DFT results

With optB88-vdW, we obtain for NbPt₂S₂Se₄ (P3m1) a density of states within about 0.2 eV of the Fermi level of 0.314 states/eV per atom.

Calculations on CaAgIn₅ (P4/mmm) with PET-OMat-S (machine-learned potential) yield a volume of 26.1 Å³ per atom.

With HSE06, we obtain for BaGaBO₃F₂ (P6₃/m) (lattice fixed to that of BaAlBO₃F₂) a theoretical band gap of 7.35 eV.

Calculations on MgBeHg₂Te₄ (I4̄2m) with HSE06 yield a theoretical band gap of 1.41 eV.